Computed values

At the PBEsol level, BrPZn2 [I-42d, tetragonal] shows a static dielectric constant of 12.7. At the r²SCAN level, ordered Ba1.5Sr0.5AuO2Br [Cm, monoclinic] (in the Ba3SrAu2O4I2 lattice) shows a static dielectric constant of 9.7. According to PBEsol, Ba2F6Zn [P-3m1, trigonal] (ε_[0001] = +1.5%, uniaxial) has a static dielectric constant of 16.5. At the PBEsol level, ordered Zn0.25Cd0.75S [P-43m, cubic] (remark: doubtful) shows a static dielectric constant of 9.7. At the PBEsol level, CsLiS [R-3m, rhombohedral] (remark: doubtful) shows a static dielectric constant of 8.5. According to r²SCAN+D3(BJ), Ba2O3Sr [Cmcm, orthorhombic] has a static dielectric constant of 18.8. According to r²SCAN, CaAl2O4 (calcium monoaluminate) [P2_1/m, monoclinic] (ε_[100] = -2.4%, uniaxial) has a static dielectric constant of 9.6. At the r²SCAN+D3(BJ)-ATM level, SnC (tin monocarbide) [P4_2/mnm, tetragonal] (ε_[001] = +1%, uniaxial) (remark: doubtful) shows a static dielectric constant of 12.5.